CdMg3S3Se (R3m)
functional: r2SCAN+D3(BJ)-ATM
calculated minimum vertical band gap: 2.771 eV

ScInN2 (R-3m), biaxially strained by +0.8% in the (0001) plane
functional: HSE06
calculated minimum vertical band gap: 3.492 eV

MgSnO2 (I4mm), biaxially strained by -0.5% in the (100) plane
functional: LDA
calculated minimum vertical band gap: 2.053 eV

B2Cl3I3 (Pm)
functional: GW (G0W0 from HSE06)
calculated minimum vertical band gap: 6.415 eV

InB3P2Sb2 (P-4m2)
functional: HSE06
calculated minimum vertical band gap: 0.531 eV

BaAgAuS2 (Cmme)
functional: HSE06
calculated minimum vertical band gap: 1.594 eV

LiZrIrGe (F-43m)
functional: MS2
calculated minimum vertical band gap: 2.136 eV

KSr2O6I (R-3), biaxially strained by +0.75% in the (11-20) plane
functional: HSE06
calculated minimum vertical band gap: 5.001 eV

Al2BP2As (P3m1), biaxially strained by -0.5% in the (10-10) plane
functional: GW (G0W0 from r2SCAN)
calculated minimum vertical band gap: 2.225 eV

In3GaP3As (Pmm2)
functional: B1WC
calculated minimum vertical band gap: 1.139 eV

CuInBr4 (I-4)
functional: HSE06
calculated minimum vertical band gap: 2.677 eV
hole conductivity effective mass (directional harmonic mean): 1.982 m_0

CuScSe2 (Pmm2), at 0.5 GPa
functional: r2SCAN0
calculated minimum vertical band gap: 3.928 eV

InTaO4 (Cmmm), applied [010]–[100] shear of +3%
functional: HLE17
calculated minimum vertical band gap: 2.700 eV

LiNbO3-type MgSiO3, 4.5 GPa
functional: M06
calculated minimum vertical band gap: 8.864 eV
lab value: MgSiO3 (enstatite, Pbca) at ambient pressure: band gap 8.8 eV (300 K, normal-incidence specular reflectance)

wolframite-type InVO4, biaxially strained by +1.5% in the (001) plane
functional: HSE06
calculated minimum vertical band gap: 3.031 eV

InAl3Sb2P2 (P3m1), uniaxially strained by +1.5% along [1-100]
functional: HSE06
calculated minimum vertical band gap: 0.706 eV
E(ε) − E(0): 1.751 meV per atom
uniaxial tensile stress (negative in compression): 1.440 GPa

BeTe (P42/mnm), -1% uniaxial strain along [110]
functional: HISS+SOC
calculated minimum vertical band gap: 2.789 eV
lab value: unstrained BeTe (F-43m): smallest direct gap 4.2 eV

Au2InAlS2Se2 (C2), biaxially strained by -3% in the (010) plane
functional: r2SCANh
calculated minimum vertical band gap: 2.868 eV

monoclinic Bi2O3, biaxially strained by +0.8% in the (001) plane
functional: evGW0@PBEsol
calculated minimum vertical band gap: 3.558 eV
lab value: unstrained Bi2O3 (β, tetragonal, P-421c): band gap 2.58 eV

TiZr3SSe7 (P3m1)
functional: HISS+SOC
calculated minimum vertical band gap: 1.066 eV

Pb2AlTaO6 (Fm-3m), biaxially strained by -3% in the (001) plane
functional: HSE06
calculated minimum vertical band gap: 3.430 eV
E(ε) − E(0): 23.10 meV per atom
mean in-plane stress σ_∥ (positive = tensile): -10.56 GPa

normal spinel MgAl2O4
functional: HSEsol
calculated minimum vertical band gap: 7.111 eV

SrMg2TeO6 (R-3), 5 GPa
functional: PBEsol
calculated minimum vertical band gap: 3.711 eV

Pb2CdSnSe4 (R-3m)
functional: HSE06
calculated minimum vertical band gap: 0.613 eV